DFT results

When Ni2Si (Pnma) is measured, the work function is 4.94 eV. Within optB88-vdW//rev-vdW-DF2, Ni₂Si (001) (Pnma, No. 62) (outer planes as cut: Ni/Ni/Si/Ni at depths of 0.0/0.9/1.2/1.9 Å, axes: 5.0 × 3.7 × 7.0 Å) (remark: not checked against measurements) is found to have a work function φ of 4.64 eV.
wurtzite Al₀.₇₅Sc₀.₂₅N with substitutional Hf (4.17% of cations) and substitutional C (4.17% of anions) (fully relaxed, single Al₃₄Sc₁₂Hf₂C₂N₄₆ SQS) was studied in r2SCAN+rVV10, where its (Z*_11 + Z*_22)/2 of N, mean, with axis 3 along c equals -2.76 e, its mean Born effective charge of nitrogen parallel to the c axis equals -2.90 e, its (Z*_11 + Z*_22)/2 of C, mean, with axis 3 along c equals -2.41 e and its mean Born effective charge of carbon parallel to the c axis equals -3.86 e.